{"formula": "P_Rh substitutional defect 0.8 Å beneath the Si-terminated MnP-type RhSi(011) surface", "case": "lattice parameters b < a < c, P moves off the lattice site on relaxation", "xc": "rev-vdW-DF2", "remark": "this method missed its lab check on pure metals; metastable, as the impurity lies lower away from the site", "substitution energy of P for Rh (P referenced to gas-phase PH3 minus 3/2 H2, Rh to solid Rh) [eV]": 1.39}